compound, space group, functional, E_form [eV per atom]
CsKCu2C4, P4/mmm, PBEsol, 0.39